DFT results

Compound, Space group, System, Method, Remark, Result
V7Ir, I4/mmm, -, HSE06, -, computed bandgap 0.00 eV
Fe7Pt9, No. 139, -, EAM (force field), not the ground state; doubtful: it relaxed to a cell whose proportions differ from the given one's by over 8%, wavenumber of the lowest-lying optical phonon at the Brillouin zone centre (negative if imaginary) 56.74 cm^-1
CoPd5Pt, No. 160, -, EAM (force field), -, B0 218 GPa
CoIn2NiSn2, No. 160, +0.8% (11-20) biaxial strain, r²SCAN, -, "near-Fermi-level density of states (DOS, window half-width ≈ 0.2 eV) 0.552 states/eV per atom; strain-induced change in total energy 1.155 meV per atom; mean biaxial stress (tension positive) 1.268 GPa"
X2-O5Sc2Si, -, -, PET-MAD-S 1.6+D3(BJ) (machine-learned potential), -, average volume per atom 11.6 Å³ per atom
GeSr2Te4, No. 11, -, r²SCAN, -, computed bandgap 0.59 eV
tetragonal InTe, No. 140, -1.6% (100) biaxial strain, BEEF-vdW, -, strain-induced change in total energy 2.310 meV per atom; mean biaxial stress (tension positive) -0.664 GPa
Ge2SSeSn2Te2, No. 6, at a pressure of 1 GPa, PBEsol, -, average volume per atom 25.1 Å³ per atom
Ag2CoNi, No. 187, -, EAM (force field), -, average volume per atom 14.4 Å³ per atom
CoNa2Se4Sn, No. 82, -, PBEsol, -, theoretical density 4.165 g/cm3; average nearest-neighbor distance 2.509 angstrom; lattice parameter along the a axis 6.774 angstrom; length of lattice vector c 9.375 angstrom; mean distance d_avg of the 4 nearest atoms from the Co site 2.332 angstrom
CuZnS2O8, C2/m, +2.25% biaxial strain in the (001) plane, HISS, -, computed bandgap 4.30 eV
Sc3Ru2Pt, P4/mmm, -, r²SCAN, -, formation energy per atom -0.90 eV atom⁻¹